Calculated properties

rev-vdW-DF2 gives the formation of ring-opened SiSiSi* from cyclo[SiSiSi]* on molybdenum (321) (remark: the saddle has no imaginary mode on a rigid slab) a Si-Si distance in the transition state (breaking bond) of 3.48 Å, a net Bader charge on the adsorbate in the transition state of -0.77 e and a zero-point correction to the forward barrier of 0.00 eV. rev-vdW-DF2 predicts that the surface reaction Si₃H₈_ads → SiH₃SiH₂_ads + SiH₃_ads on Mo₃Si(110), Si termination (remark: an earlier saddle may be higher; it probably has a faster way to split) has a Si-Si distance in the transition state (breaking bond) of 3.30 Å, a magnitude of the transition state's imaginary frequency (rigid slab) of 101 cm-1, a net Bader charge on the adsorbate in the transition state of -0.43 e and a zero-point correction to the forward barrier of 0.01 eV. rev-vdW-DF2 predicts that the elementary step SiH₃SiH₂* → SiH₃* + SiH₂* on CoSi₂(110) with mixed Co/Si termination (remark: the barrier may be far too high, as the path may not begin at the reactant's lowest pose; an earlier saddle may be higher) has a Si-Si distance in the transition state (breaking bond) of 3.38 Å, a magnitude of the transition state's imaginary frequency (rigid slab) of 93 cm-1, a net Bader charge on the adsorbate in the transition state of 0.28 e and a zero-point correction to the forward barrier of 0.03 eV. rev-vdW-DF2 predicts that the reaction Si3H8* → SiH3SiH2* + SiH3* on Si-terminated tetragonal MoSi2(112) precovered with 16.9 Si per nm² (1.24 nm² surface supercell) (remark: the layer has a lower arrangement that the search missed; the surface itself rearranges; counts from the reactant's rearranged layer) has a Si-Si distance in the transition state (breaking bond) of 2.66 Å, a magnitude of the transition state's imaginary frequency (rigid slab) of 207 cm-1, a net Bader charge on the adsorbate in the transition state of 0.01 e and a zero-point correction to the forward barrier of -0.05 eV. rev-vdW-DF2 gives the elementary step SiH₃SiHSiH₃* → SiH₃SiH* + SiH₃* on NiSi(111) with mixed Ni/Si termination (remark: an earlier saddle may be higher) a Si-Si distance in the transition state (breaking bond) of 3.07 Å, a magnitude of the transition state's imaginary frequency (rigid slab) of 36 cm-1, a net Bader charge on the adsorbate in the transition state of 0.27 e and a zero-point correction to the forward barrier of -0.04 eV. rev-vdW-DF2 gives the reaction SiH3SiH2SiH2* → SiH3SiH2* + SiH2* on Si/Ti-terminated C54-TiSi2(131) (axes a < b < c) (remark: the barrier may be too low, as DFT didn't follow the whole path) a Si-Si distance in the transition state (breaking bond) of 3.15 Å, a magnitude of the transition state's imaginary frequency (rigid slab) of 63 cm-1, a net Bader charge on the adsorbate in the transition state of -0.60 e and a zero-point correction to the forward barrier of 0.01 eV. rev-vdW-DF2 predicts that the reaction SiH₃SiH₂* → SiH₃* + SiH₂* on Si-terminated IrSi(011) (axes b < a < c) (remark: further bonds break past the saddle) has a Si-Si distance in the transition state (breaking bond) of 3.42 Å, a magnitude of the transition state's imaginary frequency (rigid slab) of 111 cm-1, a net Bader charge on the adsorbate in the transition state of 0.68 e and a zero-point correction to the forward barrier of -0.04 eV. rev-vdW-DF2 gives the splitting of surface-bound SiH₂SiH₂ into 2 surface-bound SiH₂ fragments on silicon-terminated NiSi₂(111) a Si-Si distance in the transition state (breaking bond) of 2.88 Å, a magnitude of the transition state's imaginary frequency (rigid slab) of 162 cm-1, a net Bader charge on the adsorbate in the transition state of 0.15 e and a zero-point correction to the forward barrier of -0.05 eV.